Relaxed structures from a DFT study of interstitial N at the Si core of the Lomer edge dislocation in SiC (F-43m)

They can include metastable forms and reference structures, such as a clean host or a free molecule. Learned potentials proposed many of the starting structures, and made any amorphous part.

The defect in the dipole's cell (C280NSi280, charge +1, net moment 2 μB), relaxed in r2SCAN:
561
Lattice="15.3561 -15.482 -1.5404 15.3562 15.482 1.5401 0 0 12.3218" pbc="T T T"
Si 15.3 -13.82 -0.001
C 16.953 -12.72 -0.001
C 13.907 -12.65 -0.001
Si 15.738 -9.392 0
Si 18.811 -9.431 0.005
Si 12.732 -9.316 -0.001
Si 9.726 -9.204 -0.001
C 14.271 -8.26 -0.001
C 17.304 -8.297 0.002
C 20.415 -8.337 0.009
C 8.187 -8.188 -0.001
C 11.267 -8.202 -0.001
Si 6.654 -5.15 -0.002
Si 9.728 -5.158 -0.002
Si 12.743 -5.076 -0.001
Si 15.745 -4.997 0
Si 18.828 -4.949 0.001
Si 21.971 -4.881 0.001
Si 25.122 -4.883 0
C 8.195 -4.161 -0.003
C 11.204 -4.058 -0.002
C 5.187 -4.041 -0.004
C 14.18 -3.918 0.001
C 17.226 -3.865 0
C 20.347 -3.794 0
C 26.747 -3.795 -0.001
C 23.547 -3.696 0
Si 7.045 -0.986 -0.007
Si 9.38 -1.028 -0.005
Si 12.32 -0.764 0.015
Si 4.153 -0.675 0.001
Si 1.108 -0.584 0
Si 15.296 -0.606 -0.001
Si 18.378 -0.522 -0.001
Si 28.723 -0.517 -0.001
Si 21.561 -0.366 -0.001
Si 25.535 -0.365 -0.001
N 10.659 0.246 0.025
C 15.059 -14.905 1.54
Si 14.067 -11.562 1.539
Si 17.113 -11.628 1.54
C 18.751 -10.555 1.541
C 15.657 -10.485 1.539
C 12.673 -10.37 1.539
Si 8.187 -7.177 1.538
Si 11.27 -7.184 1.539
Si 14.287 -7.195 1.54
Si 17.324 -7.191 1.542
Si 20.43 -7.196 1.546
Si 23.544 -7.21 1.542
C 6.644 -6.164 1.537
C 9.734 -6.169 1.538
C 12.778 -6.117 1.539
C 15.79 -6.084 1.541
C 18.867 -6.072 1.543
C 21.99 -6.038 1.541
Si 8.195 -3.154 1.53
Si 5.258 -2.997 1.534
Si 11.137 -3.027 1.54
Si 14.073 -2.846 1.546
Si 17.115 -2.766 1.541
Si 20.268 -2.669 1.54
Si 26.829 -2.669 1.54
Si 23.549 -2.539 1.54
C 6.785 -2.016 1.525
C 9.627 -2.028 1.529
C 3.926 -1.752 1.54
C 15.485 -1.682 1.541
C 18.573 -1.616 1.54
C 28.523 -1.614 1.54
C 21.78 -1.482 1.54
C 25.315 -1.482 1.539
Si 6.198 1.444 1.539
Si 10.158 1.436 1.536
Si 3.025 1.599 1.54
Si 13.356 1.58 1.539
Si 16.435 1.656 1.539
Si 19.448 1.757 1.539
Si 27.642 1.758 1.539
Si 22.257 2.087 1.539
Si 24.832 2.086 1.539
C 8.164 2.413 1.519
C 11.602 2.625 1.519
C 4.756 2.667 1.54
C 14.772 2.751 1.536
C 17.823 2.83 1.538
C 20.704 3.051 1.539
C 26.383 3.051 1.539
C 23.544 3.324 1.539
Si 9.744 5.936 1.537
Si 12.902 6.033 1.536
Si 15.988 6.086 1.539
Si 18.997 6.168 1.539
Si 22.003 6.279 1.539
C 8.181 7.106 1.541
C 11.293 7.115 1.536
C 14.416 7.171 1.538
C 17.457 7.221 1.539
C 20.463 7.282 1.539
Si 19.001 10.421 1.538
Si 12.908 10.529 1.539
Si 15.998 10.493 1.539
C 14.513 11.619 1.539
C 17.566 11.579 1.539
C 12.478 -1.786 1.552
Si 6.593 5.975 1.556
Si 15.305 -13.819 3.08
C 16.96 -12.721 3.08
C 13.911 -12.65 3.079
Si 15.743 -9.395 3.079
Si 18.822 -9.438 3.08
Si 12.733 -9.317 3.079
Si 9.726 -9.204 3.079
C 20.429 -8.352 3.08
C 14.274 -8.262 3.079
C 17.311 -8.303 3.079
C 8.187 -8.188 3.079
C 11.267 -8.202 3.079
Si 9.725 -5.155 3.077
Si 6.653 -5.147 3.076
Si 12.739 -5.075 3.079
Si 15.741 -4.995 3.081
Si 18.825 -4.947 3.081
Si 21.971 -4.881 3.081
Si 25.122 -4.884 3.08
C 8.193 -4.155 3.072
C 11.2 -4.057 3.078
C 5.184 -4.041 3.075
C 14.175 -3.916 3.082
C 17.222 -3.863 3.08
C 20.346 -3.793 3.08
C 26.747 -3.796 3.08
C 23.547 -3.696 3.08
Si 7.037 -1.024 3.08
Si 9.338 -1.038 3.08
Si 4.166 -0.673 3.081
Si 12.22 -0.689 3.08
Si 1.115 -0.583 3.08
Si 15.27 -0.592 3.08
Si 18.368 -0.519 3.079
Si 28.726 -0.517 3.08
Si 21.558 -0.366 3.079
Si 25.536 -0.365 3.079
C 5.889 0.387 3.079
C 10.485 0.372 3.055
C 2.789 0.518 3.08
C 13.59 0.507 3.079
C 16.675 0.573 3.079
C 19.768 0.673 3.079
C 27.322 0.673 3.079
C 22.727 1.07 3.079
C 24.362 1.069 3.079
Si 8.183 3.579 3.087
Si 4.894 3.768 3.083
Si 11.466 3.751 3.079
Si 14.615 3.846 3.078
Si 17.664 3.919 3.079
Si 20.612 4.103 3.079
Si 26.475 4.102 3.079
Si 23.543 4.289 3.079
C 6.589 4.784 3.08
C 9.777 4.771 3.077
C 12.969 4.907 3.073
C 16.07 4.991 3.078
C 19.057 5.112 3.079
C 22.014 5.274 3.079
C 25.072 5.273 3.079
Si 11.294 8.271 3.079
Si 14.406 8.285 3.079
Si 17.447 8.291 3.079
Si 20.462 8.303 3.079
C 9.743 9.44 3.08
C 12.861 9.399 3.079
C 15.943 9.399 3.079
C 18.958 9.373 3.078
Si 14.629 12.721 3.08
Si 17.685 12.662 3.08
C 16.26 13.811 3.08
C 15.059 -14.905 4.62
Si 14.067 -11.562 4.62
Si 17.113 -11.628 4.62
C 18.751 -10.555 4.62
C 15.657 -10.486 4.619
C 12.673 -10.37 4.619
Si 8.186 -7.176 4.618
Si 11.269 -7.182 4.618
Si 14.286 -7.196 4.618
Si 17.324 -7.192 4.617
Si 20.43 -7.197 4.616
Si 23.544 -7.211 4.621
C 6.643 -6.161 4.617
C 9.732 -6.167 4.618
C 12.777 -6.118 4.617
C 15.791 -6.086 4.617
C 18.867 -6.073 4.617
C 21.99 -6.039 4.62
Si 8.188 -3.163 4.619
Si 5.252 -3.004 4.62
Si 11.129 -3.018 4.618
Si 14.055 -2.831 4.618
Si 17.108 -2.763 4.619
Si 20.265 -2.668 4.62
Si 26.829 -2.669 4.62
Si 23.548 -2.539 4.62
C 6.774 -2.033 4.62
C 9.611 -2.042 4.617
C 3.926 -1.752 4.621
C 12.455 -1.765 4.614
C 15.475 -1.676 4.619
C 18.568 -1.615 4.619
C 28.524 -1.614 4.62
C 21.778 -1.482 4.62
C 25.315 -1.482 4.62
Si 6.221 1.441 4.623
Si 10.141 1.437 4.619
Si 3.036 1.601 4.621
Si 13.34 1.591 4.621
Si 16.429 1.659 4.62
Si 19.446 1.758 4.62
Si 27.644 1.759 4.619
Si 22.256 2.087 4.619
Si 24.832 2.086 4.619
C 8.184 2.405 4.623
C 11.599 2.646 4.617
C 4.77 2.661 4.621
C 14.769 2.753 4.619
C 17.821 2.83 4.619
C 20.703 3.051 4.619
C 26.384 3.051 4.619
C 23.544 3.324 4.619
Si 6.618 5.947 4.623
Si 9.752 5.939 4.623
Si 12.904 6.031 4.619
Si 15.988 6.085 4.619
Si 18.998 6.168 4.619
Si 22.003 6.279 4.619
C 8.188 7.104 4.621
C 11.298 7.118 4.62
C 14.417 7.17 4.618
C 17.457 7.222 4.619
C 20.463 7.283 4.619
Si 19 10.421 4.617
Si 12.908 10.528 4.62
Si 15.997 10.492 4.62
C 14.512 11.618 4.62
C 17.565 11.578 4.62
Si 15.301 -13.82 6.16
C 16.953 -12.721 6.16
C 13.907 -12.65 6.16
Si 15.738 -9.393 6.158
Si 18.811 -9.432 6.156
Si 12.731 -9.315 6.159
Si 9.725 -9.203 6.159
C 14.27 -8.26 6.158
C 17.304 -8.298 6.157
C 20.416 -8.339 6.153
C 8.186 -8.186 6.159
C 11.265 -8.201 6.159
Si 9.724 -5.155 6.158
Si 6.651 -5.15 6.16
Si 12.739 -5.074 6.156
Si 15.741 -4.996 6.155
Si 18.826 -4.949 6.158
Si 21.97 -4.881 6.159
Si 25.121 -4.884 6.16
C 8.189 -4.162 6.161
C 11.201 -4.059 6.155
C 5.182 -4.043 6.163
C 14.178 -3.918 6.151
C 17.223 -3.864 6.157
C 20.346 -3.793 6.159
C 26.746 -3.796 6.16
C 23.547 -3.697 6.16
Si 7.04 -1.023 6.163
Si 9.343 -1.038 6.16
Si 4.169 -0.671 6.161
Si 12.22 -0.692 6.155
Si 1.116 -0.583 6.16
Si 15.27 -0.592 6.159
Si 18.369 -0.519 6.16
Si 28.726 -0.517 6.16
Si 21.558 -0.366 6.16
Si 25.536 -0.365 6.16
C 5.891 0.387 6.164
C 10.493 0.369 6.157
C 2.789 0.518 6.161
C 13.592 0.505 6.158
C 16.677 0.572 6.159
C 19.769 0.672 6.159
C 27.322 0.673 6.16
C 22.728 1.07 6.159
C 24.363 1.069 6.16
Si 8.181 3.574 6.168
Si 4.894 3.768 6.161
Si 11.473 3.754 6.162
Si 14.617 3.847 6.16
Si 17.665 3.92 6.159
Si 20.612 4.103 6.16
Si 26.475 4.103 6.159
Si 23.543 4.289 6.16
C 6.588 4.785 6.163
C 9.778 4.769 6.165
C 12.974 4.912 6.161
C 16.072 4.992 6.159
C 19.058 5.113 6.16
C 22.015 5.274 6.159
C 25.072 5.274 6.159
Si 11.294 8.269 6.162
Si 14.405 8.284 6.16
Si 17.448 8.291 6.159
Si 20.462 8.305 6.158
C 9.743 9.439 6.161
C 12.861 9.398 6.161
C 15.942 9.398 6.16
C 18.957 9.374 6.159
Si 14.63 12.721 6.16
Si 17.686 12.663 6.16
C 16.261 13.812 6.16
C 15.052 -14.907 7.7
Si 14.059 -11.561 7.7
Si 17.094 -11.626 7.7
C 15.646 -10.482 7.699
C 18.725 -10.542 7.697
C 12.668 -10.368 7.699
Si 8.187 -7.176 7.7
Si 11.269 -7.182 7.699
Si 14.285 -7.194 7.698
Si 17.321 -7.19 7.698
Si 20.426 -7.195 7.698
Si 23.539 -7.208 7.7
C 6.644 -6.162 7.702
C 9.733 -6.166 7.7
C 12.777 -6.115 7.698
C 15.788 -6.083 7.697
C 18.865 -6.072 7.698
C 21.987 -6.038 7.7
Si 8.191 -3.16 7.702
Si 5.257 -2.998 7.704
Si 11.138 -3.023 7.694
Si 14.071 -2.844 7.688
Si 17.115 -2.766 7.697
Si 20.268 -2.669 7.699
Si 26.829 -2.669 7.7
Si 23.548 -2.539 7.7
C 6.78 -2.022 7.711
C 9.619 -2.048 7.697
C 3.925 -1.752 7.7
C 12.488 -1.794 7.678
C 15.489 -1.683 7.696
C 18.575 -1.617 7.699
C 28.523 -1.614 7.7
C 21.78 -1.483 7.7
C 25.315 -1.482 7.7
Si 6.21 1.449 7.706
Si 10.202 1.406 7.72
Si 3.027 1.6 7.701
Si 13.363 1.58 7.701
Si 16.438 1.656 7.7
Si 19.45 1.757 7.7
Si 27.643 1.759 7.7
Si 22.258 2.086 7.7
Si 24.832 2.087 7.7
C 8.149 2.414 7.728
C 11.619 2.641 7.704
C 4.756 2.665 7.702
C 14.78 2.752 7.7
C 17.826 2.831 7.699
C 20.705 3.051 7.7
C 26.384 3.051 7.7
C 23.544 3.324 7.7
Si 9.745 5.932 7.705
Si 6.594 5.97 7.689
Si 12.902 6.03 7.703
Si 15.989 6.087 7.699
Si 18.999 6.169 7.699
Si 22.003 6.28 7.699
C 8.181 7.104 7.703
C 11.294 7.113 7.706
C 14.416 7.17 7.702
C 17.458 7.223 7.7
C 20.464 7.285 7.7
Si 18.999 10.42 7.701
Si 12.908 10.529 7.701
Si 15.997 10.492 7.7
C 14.512 11.618 7.7
C 17.565 11.578 7.7
Si 15.285 -13.819 9.24
C 16.917 -12.718 9.241
C 13.895 -12.649 9.24
Si 15.735 -9.392 9.24
Si 18.805 -9.43 9.241
Si 12.73 -9.315 9.239
Si 9.726 -9.203 9.24
C 14.269 -8.259 9.239
C 17.3 -8.296 9.24
C 20.411 -8.338 9.242
C 8.187 -8.187 9.24
C 11.266 -8.201 9.239
Si 9.728 -5.155 9.24
Si 6.655 -5.147 9.243
Si 12.742 -5.074 9.238
Si 15.744 -4.996 9.238
Si 18.827 -4.949 9.24
Si 21.97 -4.881 9.241
Si 25.121 -4.883 9.24
C 8.196 -4.156 9.246
C 11.204 -4.056 9.239
C 5.187 -4.04 9.245
C 14.18 -3.917 9.235
C 17.226 -3.865 9.239
C 20.347 -3.794 9.24
C 26.746 -3.795 9.24
C 23.547 -3.697 9.24
Si 7.052 -0.994 9.246
Si 9.377 -1.034 9.235
Si 4.157 -0.673 9.239
Si 12.293 -0.737 9.207
Si 1.109 -0.584 9.24
Si 15.297 -0.6 9.235
Si 18.38 -0.521 9.239
Si 28.723 -0.517 9.24
Si 21.562 -0.366 9.24
Si 25.535 -0.365 9.24
C 10.652 0.27 9.213
C 5.865 0.393 9.246
C 2.775 0.517 9.241
C 13.642 0.486 9.236
C 16.698 0.568 9.239
C 19.778 0.671 9.24
C 27.319 0.672 9.24
C 22.73 1.069 9.24
C 24.363 1.07 9.24
Si 8.073 3.649 9.204
Si 11.478 3.726 9.247
Si 4.849 3.78 9.235
Si 14.625 3.844 9.24
Si 17.669 3.919 9.24
Si 20.614 4.103 9.24
Si 26.472 4.103 9.24
Si 23.543 4.29 9.24
C 6.532 4.831 9.229
C 12.968 4.904 9.247
C 16.074 4.994 9.24
C 19.059 5.113 9.239
C 22.015 5.275 9.24
C 25.07 5.275 9.239
Si 11.292 8.271 9.242
Si 14.405 8.286 9.241
Si 17.448 8.292 9.241
Si 20.462 8.305 9.241
C 9.741 9.44 9.241
C 12.861 9.4 9.241
C 15.942 9.399 9.241
C 18.958 9.374 9.242
Si 14.629 12.721 9.24
Si 17.685 12.662 9.24
C 16.26 13.811 9.24
C 9.752 4.748 9.26
C 15.051 -14.907 10.781
Si 14.059 -11.561 10.78
Si 17.094 -11.626 10.781
C 15.646 -10.481 10.781
C 18.725 -10.542 10.785
C 12.668 -10.369 10.78
Si 8.187 -7.178 10.78
Si 11.271 -7.183 10.78
Si 14.286 -7.195 10.78
Si 17.322 -7.19 10.782
Si 20.427 -7.194 10.785
Si 23.539 -7.207 10.782
C 6.644 -6.165 10.781
C 9.734 -6.169 10.78
C 12.778 -6.116 10.78
C 15.789 -6.083 10.78
C 18.865 -6.072 10.782
C 21.987 -6.037 10.782
Si 8.2 -3.153 10.785
Si 5.264 -2.993 10.783
Si 11.144 -3.024 10.779
Si 14.08 -2.848 10.779
Si 17.12 -2.769 10.78
Si 20.27 -2.67 10.781
Si 26.829 -2.669 10.781
Si 23.549 -2.539 10.781
C 6.795 -2.01 10.785
C 9.632 -2.027 10.789
C 3.928 -1.751 10.781
C 12.489 -1.788 10.778
C 15.494 -1.686 10.779
C 18.578 -1.617 10.78
C 28.523 -1.614 10.78
C 21.782 -1.483 10.781
C 25.315 -1.482 10.781
Si 10.49 1.239 10.781
Si 6.034 1.479 10.781
Si 2.979 1.607 10.781
Si 13.426 1.571 10.773
Si 16.457 1.655 10.778
Si 19.456 1.757 10.78
Si 27.637 1.759 10.78
Si 22.259 2.087 10.78
Si 24.831 2.087 10.78
C 7.734 2.553 10.792
C 11.722 2.599 10.796
C 4.644 2.685 10.782
C 14.816 2.75 10.78
C 17.838 2.831 10.78
C 20.709 3.052 10.78
C 26.38 3.052 10.78
C 23.544 3.325 10.78
Si 9.737 5.939 10.781
Si 6.588 5.977 10.783
Si 12.901 6.033 10.781
Si 15.988 6.087 10.78
Si 18.998 6.168 10.78
Si 22.003 6.279 10.78
C 8.176 7.108 10.782
C 11.291 7.116 10.781
C 14.415 7.171 10.781
C 17.457 7.222 10.781
C 20.464 7.283 10.78
Si 19.002 10.422 10.783
Si 12.908 10.529 10.781
Si 15.998 10.493 10.781
C 14.513 11.619 10.781
C 17.566 11.579 10.781
C 8.774 1.638 10.888
C 5.863 0.396 12.318
C 2.775 0.518 12.321
C 13.614 0.494 12.321
C 16.689 0.57 12.32
C 19.775 0.672 12.321
C 27.319 0.672 12.321
C 22.728 1.07 12.321
C 24.363 1.069 12.321
Si 11.477 3.738 12.312
Si 4.849 3.781 12.329
Si 14.623 3.845 12.318
Si 17.668 3.919 12.32
Si 20.613 4.103 12.32
Si 26.472 4.103 12.32
Si 23.543 4.29 12.32
C 6.531 4.836 12.343
C 9.751 4.754 12.305
C 12.968 4.909 12.318
C 16.072 4.993 12.321
C 19.058 5.113 12.321
C 22.015 5.274 12.32
C 25.07 5.274 12.32
Si 11.292 8.272 12.32
Si 14.405 8.286 12.32
Si 17.447 8.291 12.321
Si 20.462 8.303 12.321
C 9.741 9.44 12.321
C 12.861 9.4 12.321
C 15.943 9.399 12.321
C 18.957 9.373 12.321
Si 14.629 12.721 12.321
Si 17.686 12.662 12.321
C 16.26 13.811 12.321
Si 8.073 3.663 12.363
